{"compound": "Bi2Ag2Ca (131) surface", "space_group": "Cmcm, #63", "method": "r2SCAN+rVV10", "remark": "perhaps lowered by a distortion", "E_surf [J/m2]": 0.71}
{"compound": "NbTiBiO6 (110) surface", "space_group": "Pna2_1, #33", "method": "r²SCAN", "E_surf [J/m2]": 0.70}
{"compound": "Ga2ZnO4 (11-20) surface", "space_group": "R-3, #148", "method": "r²SCAN", "E_surf [J/m2]": 1.18}
{"compound": "Nb3Sc2Ge3 (010) surface", "space_group": "Amm2, #38", "method": "r2SCAN+rVV10", "E_surf [J/m2]": 2.04}
{"compound": "TbAg8Al4", "space_group": "I4/mmm", "system": "(100) surface", "method": "r²SCAN", "E_surf [J/m2]": 1.15}
{"compound": "HgIBr (021) surface", "space_group": "Cmc2_1, #36", "method": "r2SCAN+rVV10", "E_surf [J/m2]": 0.24}
{"compound": "BaTbAgS3", "space_group": "C2/m", "system": "(100) surface", "method": "r²SCAN", "E_surf [J/m2]": 0.45}
{"compound": "V5TaC4 (11-1) surface", "space_group": "C2/m, #12", "method": "r²SCAN", "E_surf [J/m2]": 2.61}
{"compound": "YSb3O9 (102) surface", "space_group": "P2_1/m, #11", "method": "r²SCAN", "E_surf [J/m2]": 1.40}
{"compound": "Zr6Hf3N (150) surface", "space_group": "Cmc2_1, #36", "method": "r²SCAN", "E_surf [J/m2]": 1.87}
{"compound": "TcIr2", "space_group": "Cmcm", "system": "(010) surface", "method": "r²SCAN", "E_surf [J/m2]": 3.09}
{"compound": "Mn3(PO4)2", "space_group": "P21/c", "system": "(100) surface", "method": "r2SCAN+rVV10", "E_surf [J/m2]": 0.66}
{"compound": "hexagonal Sb2Te (01-13) surface", "method": "rev-vdW-DF2", "E_surf [J/m2]": 0.44}
{"compound": "CdCuAgSiTe4 (110) surface", "space_group": "I-4, #82", "method": "r2SCAN+rVV10", "E_surf [J/m2]": 0.57}
{"compound": "Gd6Zn23", "space_group": "Fm-3m", "system": "(311) surface", "method": "r²SCAN", "E_surf [J/m2]": 1.31}
{"compound": "KAlTe2", "space_group": "I4/mcm", "system": "(301) surface", "method": "r²SCAN", "E_surf [J/m2]": 0.27}